{"formula": "amorphous phase of In-Ga-Zn-O with 1:3:2 cation stoichiometry", "case": "O atom (bonded to 1 In, 1 Ga and 2 Zn; 3.39 Å from the defect) at an O vacancy holding one H (charge +1; as H on metal; the missing O was bonded to 2 Ga and 1 Zn; nearest metals Ga at 1.9 Å, Zn at 1.9 Å, Ga at 2.4 Å, Ga at 3.7 Å and Zn at 3.9 Å)", "xc": "HSE06 on r2SCAN geometries", "remark": "such values missed their lab check; a learned potential made the glass", "C_Q (e²qQ/h) of ¹⁷O [MHz]": -1.75}
{"formula": "amorphous phase of In-Ga-Zn-O with 2:1:1 cation stoichiometry", "case": "O atom (neighbours Zn at 1.91 Å (which has 4 O), In at 2.09 Å (5 O), In at 2.16 Å (6 O), Ga at 2.31 Å (4 O); 2.34 Å from the defect) at an O vacancy (charge 0; the missing O was bonded to 1 In, 1 Ga and 2 Zn; nearest metals In at 1.5 Å, Ga at 1.8 Å, Zn at 1.8 Å, Zn at 2.8 Å and Ga at 3.7 Å)", "xc": "LAK on r2SCAN geometries", "remark": "such values missed their lab check; a learned potential made the glass", "C_Q (e²qQ/h) of ¹⁷O [MHz]": 2.00, "EFG asymmetry parameter η": 0.85}
{"formula": "amorphous InGaZnO4 (a-InGaZnO4)", "case": "O atom (bonded to 3 In and 1 Zn at 1.98 to 2.19 Å), undefected host, quenched structure no. 7", "xc": "HSE06 on r2SCAN geometries", "remark": "such values missed their lab check; a learned potential made the glass", "C_Q (e²qQ/h) of ¹⁷O [MHz]": -3.13}
{"formula": "amorphous In-Ga-Zn oxide (In:Ga:Zn = 1:1:2)", "case": "O atom (bonded to 3 In and 1 Zn; 2.07 Å from the defect) at an O vacancy holding one H (charge +1; as H on metal; the missing O was bonded to 3 In and 1 Zn; nearest metals Zn at 1.9 Å, In at 2.2 Å, In at 2.3 Å, In at 2.7 Å and Zn at 3.6 Å)", "xc": "HSE06 on r2SCAN geometries", "remark": "such values missed their lab check; a learned potential made the glass; includes a lasting rearrangement of the glass", "C_Q (e²qQ/h) of ¹⁷O [MHz]": 2.92}